Simulation summary

At the DFT (PBEsol) level, a (100) slab of γ-SrRh2As2 (6.0 Å film) shows a DOS within ~0.2 eV of EF of 0.691 states/eV per atom.
At the r2SCAN meta-GGA level, a (110) slab of Sr2Pt2GaAl (Ibam) (11.4 Å film) shows a DOS within ~0.2 eV of EF of 0.599 states/eV per atom.
At the HSEsol level, Mg3Ag3Zn2 (Immm) shows a DOS within ~0.2 eV of EF of 0.191 states/eV per atom.
At the HISS level, a (100) slab of V5Pd (C2/m) (13.3 Å film) shows a DOS within ~0.2 eV of EF of 0.492 states/eV per atom.
According to r²SCAN+SOC, a (100) slab of Ta2WB2 (P4/mbm) (9.1 Å film) has a DOS within ~0.2 eV of EF of 0.414 states/eV per atom.
According to HSE06 hybrid DFT, a (10-10) film of Au5Ag (about 9 Å thick ({11-20} on the underlying hexagonal axes), with Mg for the outermost Au) (remark: doubtful) has a DOS within ~0.2 eV of EF of 0.313 states/eV per atom.
According to r²SCAN+SOC, the (001) surface of Ti2As (Pnma) (12.2 Å film) has a DOS within ~0.2 eV of EF of 0.866 states/eV per atom.
At the DFT (PBEsol) level, a (100) slab of Y3Fe2B2N3 (I4/mmm) (6.8 Å film) shows a DOS within ~0.2 eV of EF of 0.498 states/eV per atom, a spin polarization near the Fermi level of -38.47 % and a maximum local spin moment of 2.081 μ_B.
According to r²SCAN+SOC, a (10-11) slab of Y2Pt6P (R-3m) (14.0 Å film) has a DOS within ~0.2 eV of EF of 0.368 states/eV per atom.
According to DFT (PBEsol), Hf2ZrTiN4 (C2/m) has a DOS within ~0.2 eV of EF of 0.361 states/eV per atom.
According to r2SCAN meta-GGA, a (010) slab of Ca2PdCuAl4 (Amm2) (10.4 Å film) has a DOS within ~0.2 eV of EF of 0.475 states/eV per atom.
At the HSE06 hybrid DFT level, BaAgZn2 (R-3m) shows a DOS within ~0.2 eV of EF of 0.519 states/eV per atom and a mean Fermi velocity ⟨vF⟩ of 6.226 10⁵ m/s.
According to HSE06 hybrid DFT, the (100) surface of Y3Ge2 (P4/mbm) (7.5 Å film) has a DOS within ~0.2 eV of EF of 1.097 states/eV per atom.
At the DFT-LDA level, a (110) film of TiNb (about 14 Å thick, with Ta for the outermost Nb) shows a DOS within ~0.2 eV of EF of 1.673 states/eV per atom.
At the r2SCAN meta-GGA level, a (010) slab of HfNiGe (Pnma) (7.7 Å film) shows a DOS within ~0.2 eV of EF of 0.739 states/eV per atom.
According to r2SCAN meta-GGA, the (010) surface of Hf2Se3 (C2/c) (11.1 Å film) has a DOS within ~0.2 eV of EF of 0.531 states/eV per atom.
According to HSEsol+SOC, a (001) slab of HfTiSi (P4/nmm) (14.5 Å film) has a DOS within ~0.2 eV of EF of 0.494 states/eV per atom.
At the DFT (PBEsol) level, a (001) slab of MgZrSb (about 7 Å thick (on the ordered crystal's own axes), with Lu for the outermost Mg) shows a DOS within ~0.2 eV of EF of 0.980 states/eV per atom.
At the DFT (PBEsol) level, a (10-10) slab of Sc3ZnAl3Si2 (P-62m) (17.4 Å film) shows a DOS within ~0.2 eV of EF of 0.486 states/eV per atom.
According to PBEsol+SOC, a (001) slab of plutonium dodecaboride (Fm-3m) (3.7 Å film) has a DOS within ~0.2 eV of EF of 0.652 states/eV per atom, a maximum local spin moment of 4.221 μ_B and a magnitude of the largest atomic orbital magnetic moment of 1.633 μ_B.
At the DFT (PBEsol) level, Pt4Pd4Bi (I4/mmm) shows a DOS within ~0.2 eV of EF of 1.018 states/eV per atom, a G_VRH of 52.68 GPa, a modulus of elasticity (Hill average) of 145.8 GPa, a c11 of 277.0 GPa, a c12 of 154.1 GPa and a c13 of 191.8 GPa.
According to r2SCAN meta-GGA, the (100) surface of HfZn8 (I4/mmm) (8.3 Å film) has a DOS within ~0.2 eV of EF of 0.363 states/eV per atom.
According to HSE06 hybrid DFT, a (0001) slab of Ti6Bi2N (P-3m1) (14.4 Å film) has a DOS within ~0.2 eV of EF of 0.775 states/eV per atom.
According to r²SCAN+SOC, a (101) slab of La2SbO2 (I4/mmm) (3.8 Å film) (remark: doubtful: the cells may differ in a second way, such as a distortion that only some of them made, so their differences needn't come from the stated change) has a DOS within ~0.2 eV of EF of 0.453 states/eV per atom.
At the DFT-LDA level, a (10-11) slab of bismuth (P6_3/mmc) (7.7 Å film) (remark: doubtful) shows a DOS within ~0.2 eV of EF of 0.781 states/eV per atom.
According to r2SCAN meta-GGA, InB4Sb5 (Imm2) has a DOS within ~0.2 eV of EF of 0.071 states/eV per atom.
At the N12 level, a (100) slab of lanthanum diantimonide (P4/nmm) (9.0 Å film) shows a DOS within ~0.2 eV of EF of 0.466 states/eV per atom.
According to DFT-LDA, a (11-20) slab of ordered Ga0.5Al0.5As (P-3m1) (9.4 Å film) (remark: doubtful: the cell's symmetry or starting geometry may have kept it from a lower structure) has a DOS within ~0.2 eV of EF of 0.398 states/eV per atom.
According to BLYP, 2H-silver has a DOS within ~0.2 eV of EF of 0.274 states/eV per atom and a mean Fermi velocity ⟨vF⟩ of 13.95 10⁵ m/s.
According to HSE06 hybrid DFT, a (100) slab of Au4Ag5In (about 7 Å thick (on the ordered crystal's own axes)) (remark: doubtful) has a DOS within ~0.2 eV of EF of 0.173 states/eV per atom.
At the HISS level, the (11-20) surface of Hf3ZrC2Sn2 (P3m1) (8.3 Å film) shows a DOS within ~0.2 eV of EF of 0.391 states/eV per atom.
According to HSE06 hybrid DFT, a (11-20) slab of PtPd3 (P-6m2) (4.1 Å film) has a DOS within ~0.2 eV of EF of 1.221 states/eV per atom.